Calculated properties

According to HSE06@PBE, a two-dimensional structure of InS (indium(II) sulfide) (same cell size and shape as InSe) has an ionization potential of 6.65 eV.
According to PBE, NaAu3S2 in C2/m (at 1.5 GPa) has a calculated VBM–CBM gap of 0.99 eV.
According to r2SCAN, TiSi3O8 in P3m1 (under biaxial strain of +3% in the (10-10) plane) has a cell volume per atom of 19.1 Å^3/atom.
At the LDA level, Cd2AsI in R-3m shows a cell volume per atom of 25.4 Å^3/atom.
According to r2SCAN, K3PCl6 in Fm-3m has a directionally averaged hole effective mass (harmonic mean) of 1.501 mₑ.
According to LDA, Ba2ZrTiO6 in Fm-3m (remark: doubtful: it includes the strain energy of another functional's geometry) has a heat of formation of -3.56 eV/atom.
At the r2SCAN level, Mn3PtO in P-4m2 shows a N(E) within ~0.4 eV of E_F of 0.384 states/eV per atom and a maximum local spin moment of 4.092 μB.
At the PBE level, AlRu2Ta in P4/mmm (under +5.4% shear between [100] and [001]) shows a lowest Γ-point phonon frequency excluding acoustic modes (imaginary reported as negative) of 132.7 cm-1.
At the r2SCAN level, Ni4SeTe3 in P-3m1 (P-3m1 atomic arrangement with 50% mixed pairs) (remark: doubtful: the average over energy may be far from the value at the Fermi level itself, and can even change the other way) shows a N(E) within ~0.4 eV of E_F of 0.644 states/eV per atom.
According to MACE-MPA-0 (machine-learned potential), AuCu3OS in R3m (on the lattice of AgCu3OS) (remark: doubtful: it relaxed to a cell whose proportions differ from the given one's by over 8%) has an incompressibility of 47 GPa.
According to MACE-MPA-0 (machine-learned potential), Sn3Na in Pm-3m has a lowest Γ-point phonon frequency excluding acoustic modes (imaginary reported as negative) of 46.74 cm-1.
At the PBEsol level, IrSn2 in Fm-3m (at 2 GPa) shows a N(E) within ~0.2 eV of E_F of 0.414 states/eV per atom and a mean Fermi velocity ⟨v_F⟩ of 7.826 10⁵ m/s.